Computed values

Compound & Space group & System & Theory & Average volume per atom [Å³ per atom] \\
\hline
La4SnGe3 & Cm & -2% biaxial strain in the (010) plane & GGA-PBEsol & 26.6 \\